1. Ba$_{2}$S$_{3}$(110) surface (I4$_{1}$md), 8.6 Å thick film: DFT (PBE) EA 1.97 eV
2. MnBi2Te4 (R-3m), sheet, 1 layer: vdW-DF-C09 EA 4.07 eV
3. GaAlN$_{2}$(11-20) surface (P3m1), 6.3 Å thick film: DFT (PBE) EA 3.67 eV
4. Cd2SSe (P3m1), (11-20) surface, 4.3 Å film: DFT (PBEsol) EA 3.69 eV
5. Na2PdC2 (P-3m1), (11-20) surface, 6.7 Å film: HSE06@PBE EA 3.27 eV
6. AgNO2 (Imm2), sheet, 2 layers: rVV10 EA 5.54 eV
7. In$_{2}$PSb(11-20) surface (P3m1), 6.6 Å thick film: DFT (r2SCAN) EA 4.32 eV
8. β-Ga$_{2}$O$_{3}$(001) surface, 5.6 Å thick film: DFT (r2SCAN) EA 5.01 eV [experiment: Ga2O3 (C2/m): electron affinity = 4 eV]
9. wurtzite-derived MgGeN$_{2}$(100) surface, 8.2 Å thick film: DFT (PBEsol) EA 3.54 eV
10. PbSn3O8 (Cmmm), (010) surface, 6.9 Å film: revPBE+D3(BJ) EA 7.10 eV
11. In$_{2}$BrI(010) surface (Amm2), 11.6 Å thick film: hybrid DFT (HSE06) EA 3.42 eV
12. Sn2Ge6S3Se5 (Pm), sheet, 2 layers: HSE06@PBE (remark: doubtful: the reference from which the result counts may be unsound) EA 3.49 eV